First-principles data

Task: estimate the DFT-r2SCAN result for tetragonal ErFe₄Al₉Si₆ [P4₂/nmc, no. 137].
Answer: states at the Fermi level per eV per atom of its element (Er 5d) 0.067, states at the Fermi level per eV per atom of its element (Fe 3d) 0.10, states at the Fermi level per eV per atom of its element (Al 3p) 0.016 and states at the Fermi level per eV per atom of its element (Si 3p) 0.036